Experimentally, TiO2 (P42/mnm) has a highest zone-centre phonon of 826 cm⁻¹ (rutile, single crystal, B2g mode).
Task: estimate the LDA+U result for rutile TiO2 (remark: without LO-TO splitting).
Answer: highest-frequency Γ mode without LO–TO splitting 814 cm⁻¹

Task: estimate the PBEsol result for ordered In0.25Ga0.75P0.25Sb0.75 [P3m1, trigonal] (ε_[1-100] = -2%, uniaxial) (remark: without LO-TO splitting).
Answer: highest-frequency Γ mode without LO–TO splitting 313 cm⁻¹

Q: What does HISS+SOC give for cesium magnesium silver sulfide (CsMgAgS2) [Cmme, orthorhombic] (+1.5% biaxial strain parallel to (010)) (remark: without LO-TO splitting)?
A: The highest-frequency Γ mode without LO–TO splitting is 383 cm⁻¹.

Q: What does HSE03 give for francium platinum fluoride (FrPtF6) [R-3m, rhombohedral] (-1% biaxial strain parallel to (0001)) (remark: doubtful: the cell isn't fully relaxed; without LO-TO splitting)?
A: The highest-frequency Γ mode without LO–TO splitting is 655 cm⁻¹.

Task: estimate the optB88-vdW result for GeCl3 [R-3, rhombohedral] (constrained to the SiCl3 lattice) (remark: without LO-TO splitting).
Answer: highest-frequency Γ mode without LO–TO splitting 403 cm⁻¹

Task: estimate the PET-OMat-S (machine-learned potential) result for AgNiIn3 intermetallic [P3m1, trigonal] (remark: without LO-TO splitting).
Answer: highest-frequency Γ mode without LO–TO splitting 189 cm⁻¹

Q: What does SG4 give for In4As2PSb [I-4] (+2% biaxial strain in the (001) plane) (remark: without LO-TO splitting)?
A: The highest-frequency Γ mode without LO–TO splitting is 288 cm⁻¹.

Q: What does PBEsol give for Au3Zn2Al intermetallic [Cmmm, orthorhombic] (at 7.5 GPa) (remark: without LO-TO splitting)?
A: The highest-frequency Γ mode without LO–TO splitting is 282 cm⁻¹.

Task: estimate the r2SCAN+rVV10 result for SnGe2Sb2Te6 [R3m] (at 6 GPa) (remark: without LO-TO splitting).
Answer: highest-frequency Γ mode without LO–TO splitting 198 cm⁻¹

Task: estimate the MACE-MPA-0 (machine-learned potential) result for strontium niobium oxide (SrNb2O6) [C2/m, monoclinic] (remark: without LO-TO splitting).
Answer: highest-frequency Γ mode without LO–TO splitting 794 cm⁻¹

Task: estimate the PBEsol result for Ba6SrCa2Zn3 intermetallic [Cmm2, orthorhombic] (-1.5% biaxial strain parallel to (001)) (remark: without LO-TO splitting).
Answer: highest-frequency Γ mode without LO–TO splitting 148 cm⁻¹

Q: What does r2SCAN give for BaCu2P2 [P4/nmm] (remark: without LO-TO splitting)?
A: The highest-frequency Γ mode without LO–TO splitting is 276 cm⁻¹.

Q: What does rVV10 give for thallium tin chloride (TlSnCl3) [R-3, rhombohedral] (remark: without LO-TO splitting)?
A: The highest-frequency Γ mode without LO–TO splitting is 224 cm⁻¹.

Q: What does r2SCAN give for GaAl4Sb5 [Cm] (remark: without LO-TO splitting)?
A: The highest-frequency Γ mode without LO–TO splitting is 323 cm⁻¹.

Task: estimate the MACE-MPA-0 (machine-learned potential) result for ordered ZnGa0.5Al0.5 [C2/m, monoclinic] (remark: doubtful: it relaxed to a cell whose proportions differ from the given one's by over 8%; without LO-TO splitting).
Answer: highest-frequency Γ mode without LO–TO splitting 227 cm⁻¹

Q: What does PBEsol give for Ga3AlAs2P2 [Cmm2] (remark: without LO-TO splitting)?
A: The highest-frequency Γ mode without LO–TO splitting is 417 cm⁻¹.

Task: estimate the r2SCAN result for FeCu2Ga4 [I4/mmm] (-3% biaxial strain in the (100) plane, other dimensions held) (remark: without LO-TO splitting).
Answer: highest-frequency Γ mode without LO–TO splitting 336 cm⁻¹

Task: estimate the PET-OMAD-S (machine-learned potential) result for cadmium arsenide (CdAs2) [I4122, tetragonal] (at 3 GPa) (remark: without LO-TO splitting).
Answer: highest-frequency Γ mode without LO–TO splitting 255 cm⁻¹

Q: What does PBEsol give for NiAl intermetallic [P213, cubic] (remark: without LO-TO splitting)?
A: The highest-frequency Γ mode without LO–TO splitting is 397 cm⁻¹.

Task: estimate the HSE06 result for GaVO4 [I-4] (remark: without LO-TO splitting).
Answer: highest-frequency Γ mode without LO–TO splitting 1040 cm⁻¹

Task: estimate the MACE-MPA-0 (machine-learned potential) result for SrAg2Au intermetallic [R3m, rhombohedral] (remark: without LO-TO splitting).
Answer: highest-frequency Γ mode without LO–TO splitting 140 cm⁻¹

Task: estimate the r2SCAN result for ordered HgS0.5Se0.5 [Pmn21, orthorhombic] (remark: without LO-TO splitting).
Answer: highest-frequency Γ mode without LO–TO splitting 254 cm⁻¹

Task: estimate the PET-MAD-S 1.6 (machine-learned potential) result for CuAgHgSnS4 [I-4, tetragonal] (+1.5% biaxial strain parallel to (001)) (remark: without LO-TO splitting).
Answer: highest-frequency Γ mode without LO–TO splitting 312 cm⁻¹

Q: What does PBEsol+D3(BJ) give for MgHgS2 [I-42d] (remark: without LO-TO splitting)?
A: The highest-frequency Γ mode without LO–TO splitting is 384 cm⁻¹.